Calculated properties

* SiN in Pnnm: DFT (r2SCAN) atomic volume 12 Å3/atom
* TiCr2CN2 in No. 156: RPA@PBEsol (remark: doubtful: it includes the strain energy of another functional's geometry) heat of formation -0.5 eV atom⁻¹
* double perovskite strontium aluminum tantalate in No. 225, at 10 GPa: DD-PBE0 calculated E_g 5.8 eV
* La2FeAlO6 in No. 87, -1.5% biaxial strain in the (001) plane: DFT (r2SCAN) (remark: not the ground state) atomic volume 11 Å3/atom